DFT results

Calculations on the band of the Si-O stretch of OH bonded to Si (mixed with the bend of OH bonded to Si; motion of the slab's own bonds; one mode per cell) at the reacting site before the step O-Hf(OMe)3* → O-HfH(OMe)2* + H2C=O (earlier: Hf(OMe)4 monomer binds at O-H and loses OMe as MeOH) on OH-terminated α-cristobalite SiO2(101) with 4.9 single Si-OH groups per nm² (1.6 nm² cell) with r2SCAN+rVV10 yield a mean internuclear distance r of the bonds taking part in the stretch of 1.616 Å, a bond-projected interatomic force constant in Cartesian coordinates of 27.7 eV/Å² and a relative contribution of the named vibration to the band of 37 %.